Computed values

HSE06 gives TeS2 (P41212) a strong-absorption onset (α = 10 μm⁻¹) of 2.028 eV, a reflectance at 589 nm of 38.08 %, a refractive index at a wavelength of 589 nm of 4.097, a k at 589 nm of 0.698, a refractive index at a wavelength of 193 nm of 1.538 and a k at 193 nm of 1.703.